{"compound": "Cs3VAs2", "space_group": "C2/c", "method": "r2SCAN+rVV10", "density [g/cm³]": 4.36, "energy above competing phases [meV/atom]": 64, "cohesive energy [eV/atom]": 2.75, "states at Fermi level [per eV per atom]": 0.36}
{"compound": "SrTe2O7", "space_group": "#74", "method": "TASK", "calculated band gap [eV]": 2.13}
{"compound": "Fe2Co3F15", "space_group": "#1", "method": "r2SCAN+U", "magnetic moment [μB per atom]": 0.00}
{"compound": "V2Nb2O7F5", "space_group": "#8", "method": "r2SCAN+rVV10", "volume [Å³ per atom]": 17.4}
{"compound": "NiCs2O2", "space_group": "#166", "method": "r²SCAN", "remark": "the magnetic order is undecided", "magnetic moment [μB per atom]": 0.40}
{"compound": "ZrHfSr2O6", "space_group": "#87", "method": "HSE06", "calculated least direct gap [eV]": 5.53, "density [g/cm³]": 6.53}
{"compound": "AgPdF6", "space_group": "P-1", "method": "r2SCAN+rVV10", "remark": "the magnetic order is undecided", "largest atomic moment [μB]": 0.55, "magnetisation [T]": 0.00, "lead of parallel spins over the best other order [meV per magnetic atom]": -1}
{"compound": "cubic perovskite YbCsF3", "method": "r²SCAN", "magnetic moment [μB per atom]": 0.00}
{"compound": "ScPd", "space_group": "Pnma", "method": "r²SCAN", "density [g/cm³]": 6.80, "energy above competing phases [meV/atom]": 22, "cohesive energy [eV/atom]": 4.95, "states at Fermi level [per eV per atom]": 0.57}
{"compound": "Al3Os4Ta5Li4", "space_group": "#121", "method": "PBE", "density [g/cm³]": 12.21, "energy above competing phases [meV/atom]": 6, "cohesive energy [eV/atom]": 6.03, "states at Fermi level [per eV per atom]": 0.62}
{"compound": "Re2W2Na2O13", "space_group": "#139", "method": "r²SCAN", "magnetic moment [μB per atom]": 0.00}
{"compound": "BiCaO2Br", "space_group": "#11", "method": "r²SCAN", "density [g/cm³]": 5.69, "energy above competing phases [meV/atom]": -84, "cohesive energy [eV/atom]": 4.40}
{"compound": "ZrSc2CaN4", "space_group": "#139", "method": "r²SCAN", "volume [Å³ per atom]": 12.3}
{"compound": "Pb2SbO3Cl", "space_group": "R3", "method": "HSE06+D3", "calculated band gap [eV]": 3.12}
{"compound": "Sn2Zn3Au3Pd4", "space_group": "#164", "system": "NSP calculation", "method": "r²SCAN", "formation energy [eV per atom]": -0.34}
{"compound": "AgCuMgLa", "space_group": "#216", "method": "r²SCAN", "formation energy [eV per atom]": -0.16}
{"compound": "Bi2BaO6", "space_group": "#162", "system": "start: r²SCAN", "observed": "optical gap 1.93 eV (diffuse reflectance)", "method": "G₀W₀@r2SCAN", "least direct gap by G0W0 from r2SCAN [eV]": 3.25, "excess of the least direct gap over the band gap by G0W0 from r2SCAN [eV]": 0.07}
{"compound": "Bi2SeS2", "space_group": "#160", "method": "HSE06", "calculated least direct gap [eV]": 1.13}
{"compound": "CaPt4Be4", "space_group": "I4/mmm", "method": "r²SCAN", "formation energy [eV per atom]": -0.76}
{"compound": "LaRh3Ge2", "space_group": "P6/mmm", "system": "no spin", "method": "r²SCAN", "density [g/cm³]": 9.38, "cohesive energy [eV/atom]": 5.56, "states at Fermi level [per eV per atom]": 0.26}
{"compound": "UO3", "space_group": "Cmcm", "observed": "UO3 (phase not stated): formation enthalpy -1260 kJ/mol (298 K)", "method": "r²SCAN", "formation energy [eV per atom]": -3.19}
{"compound": "Ta3MnO6", "space_group": "#71", "method": "PBE", "largest atomic moment [μB]": 4.11, "magnetisation [T]": 0.00, "size of the spin polarisation at Fermi level [%]": 0.0, "lead of parallel spins over the best other order [meV per magnetic atom]": -23}
{"compound": "Co2TaTi", "space_group": "#225", "method": "PBE", "formation energy [eV per atom]": -0.26}
{"compound": "cubic perovskite TlMnCl3", "space_group": "Pm-3m", "method": "r2SCAN+U+rVV10", "lowest optical vibration at Γ [cm⁻¹]": 27, "highest vibration at Γ, without the longitudinal shift [cm⁻¹]": 271}